compound	symmetry	case	method	remark	result
KTcO3	P2_1/m	-	r2SCAN	-	effective mass of electrons 2.03 mₑ
Cr8N	P4_2/mnm	-	r2SCAN	-	D(E) averaged from about 0.4 eV below to about 0.4 eV above EF 0.876 states/eV per atom
Ti2GaC MAX phase(10-10) surface	P6_3/mmc	film 5.3 angstroms in thickness	r2SCAN	-	E_vac − EF 4.4 eV
Hf7TiC8	R-3m	W-for-Hf substitution (W_{Hf}) (site 2 of 4), 1/21 substitution	SG4	doubtful: it includes the strain energy of another functional's geometry	substitution energy E_sub 1.6 eV